DFT results

## GaAlO3 (Pmn21), (100) surface, 10.7 Å film
HSEsol results
remark: doubtful: the cells may differ in a second way, such as a distortion that only some of them made, so their differences needn't come from the stated change
IP: 8.19 eV

## (010) monoclinic BiIn2Ag3O6 surface (#12), 15.3 Å thin film
PBEsol results
IP: 5.09 eV